Computed values

Within RPBE + harmonic transition-state theory on rescaled r2SCAN geometries and vibrations, diffusion of interstitial C in divanadium nitride (P-31m) (on the way C takes a site of N and pushes that atom out, in the fastest direction, along [001], under 1 bar each of CH4 and H2, as if the solution stayed dilute and no compound formed) (remark: not checked against measurements; the lowest interstitial has a host atom off its site, which may take a high barrier to reach; in the undisturbed crystal it would dissolve less, bind to vacancies more strongly and perhaps move faster; one saddle of the network is mostly a move of host atoms, with an assumed prefactor) is found to have a common logarithm of the permeability coefficient in atoms per metre per second at 100 °C of -20.4 and a common logarithm of the permeability coefficient in atoms per metre per second at 400 °C of 0.9.
Diffusion of interstitial H in TiTaN2 (titanium tantalum nitride) (I41/amd) (no tunneling, in the fastest direction, within the (001) plane, under 1 bar of H2, as if the solution stayed dilute and no compound formed) was studied in RPBE + harmonic transition-state theory on rescaled r2SCAN geometries and vibrations (remark: not checked against measurements; the real crystal is probably full of vacancies, unlike this ideal one), where its common logarithm of the permeability coefficient in atoms per metre per second at 100 °C equals -21.7, its common logarithm of the permeability coefficient in atoms per metre per second at 400 °C equals -3.6 and its common logarithm of the permeability coefficient in atoms per metre per second at 800 °C equals 4.8.
Within r2SCAN+rVV10 + harmonic transition-state theory on rescaled r2SCAN geometries and vibrations, diffusion of interstitial F in Ta5N6 (tantalum nitride) (P63/mcm) (in the fastest direction, along [001], under 1 bar of F2, as if the solution stayed dilute and no compound formed) (remark: not checked against measurements; the real crystal is probably full of vacancies, unlike this ideal one; one saddle of the network is mostly a move of host atoms, with an assumed prefactor) is found to have a common logarithm of the permeability coefficient in atoms per metre per second at 800 °C of 7.4.
Within r2SCAN+rVV10 + harmonic transition-state theory on rescaled r2SCAN geometries and vibrations, diffusion of interstitial S in titanium (P63/mmc) (in the fastest direction, within the (001) plane, under 1 bar of S2, as if the solution stayed dilute and no compound formed) (remark: not checked against measurements; beyond the dilute limit, so only a formal value) is found to have a common logarithm of the permeability coefficient in atoms per metre per second at 100 °C of 39.7, a common logarithm of the permeability coefficient in atoms per metre per second at 400 °C of 29.9 and a common logarithm of the permeability coefficient in atoms per metre per second at 800 °C of 25.4.
Diffusion of interstitial Br in zirconium mononitride (Fm-3m) (at rest Br takes a site of N and pushes that atom out, under 1 bar of Br2, as if the solution stayed dilute and no compound formed) was studied in r2SCAN+rVV10 + harmonic transition-state theory on rescaled r2SCAN geometries and vibrations (remark: not checked against measurements; the small cell strains the interstitial, raising its energy; the small cell strains the saddle, raising its energy), where its common logarithm of the permeability coefficient in atoms per metre per second at 100 °C equals -140.5, its common logarithm of the permeability coefficient in atoms per metre per second at 400 °C equals -70.2 and its common logarithm of the permeability coefficient in atoms per metre per second at 800 °C equals -37.6.
Within RPBE + harmonic transition-state theory on rescaled r2SCAN geometries and vibrations, Cl migration by the interstitial mechanism in Mo2C (Pbcn) (in the fastest direction, along [001], under 1 bar of Cl2, as if the solution stayed dilute and no compound formed) (remark: not checked against measurements; the lowest interstitial has a host atom off its site, which may take a high barrier to reach; in the undisturbed crystal it would dissolve less, bind to vacancies more strongly and perhaps move faster; the small cell strains the saddle, raising its energy; one saddle of the network is mostly a move of host atoms, with an assumed prefactor; reaching this path from the most stable site may cost more) is found to have a common logarithm of the permeability coefficient in atoms per metre per second at 100 °C of -64.1, a common logarithm of the permeability coefficient in atoms per metre per second at 400 °C of -28.0 and a common logarithm of the permeability coefficient in atoms per metre per second at 800 °C of -11.3.
Within RPBE + harmonic transition-state theory on rescaled r2SCAN geometries and vibrations, diffusion of interstitial O in nickel disilicide (Fm-3m) (under 1 bar each of H2O and H2, as if the solution stayed dilute and no compound formed) (remark: not checked against measurements) is found to have a common logarithm of the permeability coefficient in atoms per metre per second at 100 °C of -11.5, a common logarithm of the permeability coefficient in atoms per metre per second at 400 °C of 2.9 and a common logarithm of the permeability coefficient in atoms per metre per second at 800 °C of 9.7.
Br migration by the interstitial mechanism in Ni2Si (Pnma) (at rest Br takes a site of Si and pushes that atom out, in the fastest direction, along [001], under 1 bar of Br2, as if the solution stayed dilute and no compound formed) was studied in PBEsol + harmonic transition-state theory on rescaled r2SCAN geometries and vibrations (remark: not checked against measurements; the whole cell distorts with the interstitial, so it may depend much on the cell's size; the small cell strains the interstitial, raising its energy; the small cell strains the saddle, raising its energy; the whole cell distorts at a saddle, so it may depend much on the cell's size; one saddle of the network is mostly a move of host atoms, with an assumed prefactor; an unconverged hop may be higher; a lower path may have been missed), where its common logarithm of the permeability coefficient in atoms per metre per second at 100 °C equals -90.8, its common logarithm of the permeability coefficient in atoms per metre per second at 400 °C equals -42.7 and its common logarithm of the permeability coefficient in atoms per metre per second at 800 °C equals -20.3.
Diffusion of interstitial I in titanium monosilicide (Pnma) (at rest I takes a site of Si and pushes that atom out, in the fastest direction, along [100], under 1 bar of I2, as if the solution stayed dilute and no compound formed) was studied in PBEsol + harmonic transition-state theory on rescaled r2SCAN geometries and vibrations (remark: not checked against measurements; the lowest interstitial has a host atom off its site, which may take a high barrier to reach; in the undisturbed crystal it would dissolve less, bind to vacancies much more strongly and perhaps move faster; the small cell strains the interstitial, raising its energy; the small cell strains the saddle, raising its energy; one saddle of the network is mostly a move of host atoms, with an assumed prefactor), where its common logarithm of the permeability coefficient in atoms per metre per second at 100 °C equals -110.8, its common logarithm of the permeability coefficient in atoms per metre per second at 400 °C equals -53.6 and its common logarithm of the permeability coefficient in atoms per metre per second at 800 °C equals -27.0.